Calculated properties

Task: estimate the r²SCAN result for Cu₂ScYO₄ (P3̄m1).
Answer: V/N 14.0 Å^3/atom

Q: What does rSCAN give for Ga2AlAsTeS2 (Cm)?
A: The calculated VBM–CBM gap is 0.00 eV.